[PBEsol] SrBi2ZrO6 [R3, No. 146]: enthalpy of formation = -2.28 eV per atom
[PBEsol] Pb3S2I2 [C2/m, No. 12]: enthalpy of formation = -0.66 eV per atom
[r²SCAN+rVV10] Ru2PtNiAl4 [R-3m, No. 166]: enthalpy of formation = -0.84 eV per atom
[PBEsol] TiVMo2N4 [P3m1, No. 156]: enthalpy of formation = -1.03 eV per atom
[PBEsol] SrCaAl4Po8 [P422]: enthalpy of formation = -0.52 eV per atom
[r2SCAN] Al2Si2O7 [P21/c, No. 14]: enthalpy of formation = -3.12 eV per atom; vs experimental value: Al2Si2O7 (phase not stated): formation enthalpy -767.5 kcal/mol (298 K)
[r2SCAN] ScInGaAlO6 [R3, No. 146]: enthalpy of formation = -2.70 eV per atom
[OFR2] Pb7Sn2 [P-31m, No. 162]: enthalpy of formation = 0.02 eV per atom
[mBEEF] ordered SrSi0.5Ge0.5S3 [Fm-3m, No. 225]: enthalpy of formation = -0.88 eV per atom
[optB86b-vdW] Ti4GeSi [P4/mcc] (remark: doubtful: it includes the strain energy of another functional's geometry): enthalpy of formation = -0.62 eV per atom
[PBEsol] Pt8CoAuZn6 [Cmmm, No. 65] (remark: doubtful: it relaxed to a cell whose proportions differ from the given one's by over 8%): enthalpy of formation = -0.39 eV per atom
[r²SCAN+D3(BJ)] Hf2Zr2SnS10 [C2/m], sheet, 1 layer: enthalpy of formation = -1.53 eV per atom